SrScPt2Cu (space group I-4m2)
functional: r2SCAN
interband ε2 (3 eV): 9.7
interband ε2 (5 eV): 6.4

tetragonal In$_{2}$AuNb (space group P4/mmm)
functional: r2SCAN
states at the Fermi level per eV per atom of its element (Nb 4d): 0.70
states at the Fermi level per eV per atom of its element (Au 5d): 0.048
states at the Fermi level per eV per atom of its element (In 5s): 0.016
states at the Fermi level per eV per atom of its element (In 5p): 0.087

cubic RhLaF$_{6}$ (space group Fm-3m)
functional: r2SCAN
electrons per atom (filled shells, La 5d): 0.9
band centre from the valence band top (filled shells, La 5d): -4.67 eV
electrons per atom (filled shells, La 4f): 0.2
band centre from the valence band top (filled shells, La 4f): -4.06 eV
electrons per atom (filled shells, Rh 4d): 7.0
band centre from the valence band top (filled shells, Rh 4d): -1.73 eV

orthorhombic Ga$_{3}$Ru$_{3}$Sc$_{2}$ (space group Pmmm)
functional: r2SCAN
states at the Fermi level per eV per atom of its element (Sc 3d): 0.37
states at the Fermi level per eV per atom of its element (Ru 4d): 0.62
states at the Fermi level per eV per atom of its element (Ga 4s): 0.059
states at the Fermi level per eV per atom of its element (Ga 4p): 0.22

orthorhombic Ir$_{2}$CoScB$_{2}$ (space group Cmmm)
functional: r2SCAN
plasma frequency: 3.68 eV
rms Fermi velocity: 5.19 ×10⁵ m/s
resistivity times mean free path: 19.6 ×10⁻¹⁶ Ω m²
lowest plasma frequency: 2.76 eV
highest plasma frequency: 4.38 eV
resistivity times mean free path along best axis: 14.8 ×10⁻¹⁶ Ω m²

Sc6PdAs2S3 (space group C2/m)
functional: r2SCAN
nearest neighbours (Sc–S): 2.59 Å
nearest neighbours (Sc–As): 2.68 Å
nearest neighbours (Sc–Pd): 2.70 Å

monoclinic PdTiSi (space group P2$_{1}$/m)
functional: r2SCAN
formation energy: -0.86 eV/atom

monoclinic AlCsP$_{2}$TeS$_{6}$ (space group C2)
functional: r²SCAN+rVV10
quadrupole coupling size (Al): 2.18 MHz
highest NQR line (Al): 0.628 MHz
field gradient Vzz (P): 0.32 ×10²¹ V/m²
field gradient's asymmetry (P): 0.99
field gradient Vzz (Te): -83.3 ×10²¹ V/m²
field gradient's asymmetry (Te): 0.29

Y2PdPt3Ge4 (space group P-4m2)
functional: r2SCAN
colour CIELAB (L*): 74
colour CIELAB (a*): 9
colour CIELAB (b*): 8
colour CIELAB (C*): 12

rhombohedral Ga$_{2}$EuI$_{6}$ (space group R3)
functional: r²SCAN+rVV10
electron density of states mass: 3.4 m_e
effective density of conduction states at 300 K: 1.6e+20 per cm³
distance to the next conduction band of its spin: 0.31 eV
distance to the conduction bottom of the other spin: 0.02 eV
hole density of states mass: 41 m_e
effective density of valence states at 300 K: 6.5e+21 per cm³

KMgAlH6 (space group P312)
functional: r2SCAN
distance to the next valence band: 0.00 eV

K3VO2S2 (space group P21/c)
functional: r2SCAN
formation energy: -1.93 eV/atom

orthorhombic HfRb$_{2}$Se$_{3}$ (space group Cmcm)
functional: r²SCAN+rVV10
volume: 33.5 Å³/atom

monoclinic RbZnH$_{2}$Se$_{2}$O$_{6}$Cl (space group P2/c)
functional: r2SCAN
shear modulus: 12.8 GPa
Young's modulus: 33.3 GPa
Poisson ratio: 0.30
density: 3.55 g/cm³
hydrostatic bulk modulus: 24.2 GPa
universal anisotropy index: 1.9

Ba6Er2Ga4O15 (space group P2/c)
functional: r2SCAN
mean Bader charge (Ba): 1.57 e
mean Bader charge (Er): 2.18 e
mean Bader charge (Ga): 1.85 e
mean Bader charge (O): -1.41 e

double perovskite WMgSr$_{2}$O$_{6}$ (space group I4/m)
functional: r²SCAN+SOC
valence spin splitting: 0.00 meV
valence spin splitting coefficient α: 0.00 eV Å
conduction spin splitting: 0.00 meV
conduction spin splitting coefficient α: 0.00 eV Å